Computed values

Tl2CuCrBr6 [#225] / r²SCAN+U+rVV10 / electrons per atom (filled shells, Tl 6s) 2.0 / band centre from the valence band top (filled shells, Tl 6s) -4.13 eV / electrons per atom (filled shells, Tl 6p) 0.8 / electrons per atom (filled shells, Cu 3d) 9.7 / band centre from the valence band top (filled shells, Cu 3d) -1.10 eV / electrons per atom (filled shells, Cr 3d) 4.6
Pt3CuB [C2/m] / DFT-r2SCAN (remark: metallic, and in good metals electrons carry most of the heat) / bulk over shear modulus 3.43 / longitudinal sound speed 4.22 km/s / transverse sound speed 1.93 km/s / mean sound speed 2.18 km/s / Debye temperature 270 K / minimum lattice thermal conductivity 0.78 W/(m K)